Simulation summary

According to DD-RSH-CAM+SOC, O8PbSe2Tl2 (R-3m) has a calculated energy gap of 5.9 eV. At the hybrid DFT (HSE06) level, MoNV (Imma) (on the lattice of TiMoN) shows a calculated energy gap of 0.0 eV. At the hybrid DFT (HSE06) level, LaAuCdSb2 (P3m1) (on the lattice of LaAuZnSb2) shows a calculated energy gap of 0.5 eV. According to hybrid DFT (HSE06), TiZr2 (P6/mmm) has a calculated energy gap of 0.0 eV. According to LMBJ, Al5AsSb4 (R3m) (-2.4% biaxial strain in the (0001) plane) has a calculated energy gap of 1.1 eV. According to hybrid DFT (HSE06), Sr4Sb2O (I4mm) (+2% uniaxial strain along [001]) has a calculated energy gap of 1.6 eV. At the hybrid DFT (HSE06) level, BaGe3Pd (I4mm) (-3% uniaxial strain along [110]) shows a calculated energy gap of 0.0 eV. At the TASK level, wurtzite BeS (P6_3mc) shows a calculated energy gap of 4.9 eV. When BeS (F-43m) is measured, the band gap is 5.5 eV. At the BEEF-vdW level, Zn2SeTe (Pmm2) shows a calculated energy gap of 0.8 eV. As measured, ZnSe0.5Te0.5 (alloy, F-43m) has a band gap of 2.3 eV. According to hybrid DFT (HSE06), Hf3ZrAl2 (P-3m1) (on the lattice of Hf3NbAl2) has a calculated energy gap of 0.0 eV. According to rMGGAC, BrClH2O2SnSr (Cm) has a calculated energy gap of 3.2 eV. According to hybrid DFT (HSE06), Ge2PbSnTe6 (P312) has a calculated energy gap of 0.0 eV.